Compound & System & Method & Theoretical widest gap near the Fermi level [eV] & Theoretical gap between filled and empty levels [eV] & experiment \\
\hline
wurtzite-stannite MgCu$_2$SiS$_4$ & substitutional As on the S site (AsS) (site 2 of 3), 1 in 16 & r²SCAN & 1.957 & 0.000 & undoped MgCu2SiS4 (orthorhombic, Pmn21): band gap = 3.2 eV \\